First-principles data

[r²SCAN] orthorhombic Y2FeRh2Ir2B4 (Fmmm, no. 69): worst-axis ρ0λ = 30.4 ×10⁻¹⁶ Ω m²
[r²SCAN] rhombohedral KLi2Ga2Ge2 (R-3m, no. 166): worst-axis ρ0λ = 79.9 ×10⁻¹⁶ Ω m²
[r²SCAN] La7Pt3 (P63mc): worst-axis ρ0λ = 40.0 ×10⁻¹⁶ Ω m²
[r²SCAN] monoclinic Ag6Se2F (C2/m, no. 12): worst-axis ρ0λ = 88.3 ×10⁻¹⁶ Ω m²